DFT results

MgFeC₂ in Amm2, no. 38 by PBEsol => V/N 10.2 Å³/atom
V₃MoO₆ in R3, no. 146 by r²SCANh => V/N 10.4 Å³/atom